| compound | system | theory | remark | stable charge state in the p-type limit (EF at the top of the 4H-SiC valence band) [e] | stable charge state at the CBM of 4H-SiC [e] |
|---|---|---|---|---|---|
| interstitial O near the SiO2/4H-SiC interfaces on both polar faces | 0.6 Å into the amorphous SiO2 from interface 2, the C face, (000-1), of 4H-SiC against SiO2, bonded to 1 C + 2 Si at charge +2, bonded to 2 Si at charge -2 | HISS | one site in one model; shallow levels aren't counted | 0.00 | -2 |